## Fe3Co2Pt3Ni4 [#6]
r2SCAN results
density of states within about 0.4 eV of the Fermi energy: 0.550 states/eV per atom
DOS spin polarization near EF: -44.56 %
largest on-site spin moment: 3.295 Bohr magnetons

## VWN2 [#156], Ti-for-vanadium substitution (site 3 of 3), 1 in every 12 substituted
PBEsol results
substitution energy E_sub: -1.12 eV

## 4H-SiC [#186], Se-for-Si substitution (site 2 of 2), 1 in every 16 substituted
HSE06 results
remark: doubtful: it includes the strain energy of another functional's geometry
substitution energy E_sub: 6.95 eV

## Pt5PdCu4 (101) surface [#123], 10.8-Å-thick slab
HISS results
calculated band gap Eg: 0.00 eV